Calculations on a C atom occupying an Al lattice site complexed with a Si atom occupying an Al lattice site in sapphire (Al2O3) (charge -1, spin 1/2, about C1 symmetry, nucleus: O with 1 C at 1.41 Å and 2 Al at 1.83 to 2.10 Å, 1.41 Å from the atom with the most spin) with r²SCAN on HSE06 geometries (remark: in a test radical the isotropic part was over 25% off the all-electron value) yield an isotropic ¹⁷O hyperfine coupling a of -27.9 MHz and an axial ¹⁷O hyperfine coupling b (A∥ = a + 2b) of -14.4 MHz. With r²SCAN on HSE06 geometries, we obtain for a Mg atom occupying a Hf lattice site complexed with a Zr atom occupying a Hf lattice site in m-HfO2 (charge -1, spin 1/2, about C1 symmetry, nucleus: O with 3 Hf at 2.03 to 2.16 Å, 2.82 Å from the atom with the most spin) (remark: this charge is never the stable one; in a test radical the isotropic part was over 25% off the all-electron value) an isotropic ¹⁷O hyperfine coupling a of -8.76 MHz and an axial ¹⁷O hyperfine coupling b (A∥ = a + 2b) of -8.41 MHz. With r²SCAN on HSE06 geometries, we obtain for a Mn atom occupying a Zr lattice site in monoclinic ZrO2 (charge 0, spin 3/2, about C1 symmetry, nucleus: O with 1 Mn at 2.03 Å and 3 Zr at 2.18 to 2.29 Å, 2.03 Å from the atom with the most spin) (remark: in a test radical the isotropic part was over 25% off the all-electron value) an isotropic ¹⁷O hyperfine coupling a of 0.11 MHz and an axial ¹⁷O hyperfine coupling b (A∥ = a + 2b) of 1.66 MHz.